DFT results

SiC (P6_3mc), V dopant on the Si sublattice at the C core of the 30° Shockley partial on the basal plane, 4H polytype, Burgers vector 1/3⟨1-100⟩, line along ⟨11-20⟩, glide plane (0001), core structure: glide set, with its core atoms paired along the line, one defect per 12.3 Å of line | r2SCAN | shortest interatomic distance from V in the bulk crystal (charge state 0): 1.96 Å | Lowdin charge of V, bulk defect in charge state 0: 1.13 e | Hirshfeld-projected atomic moment of vanadium in the bulk for defect charge 0: 0.92 Bohr magnetons | relaxation volume in the bulk, charge state 0: 3.9 Å³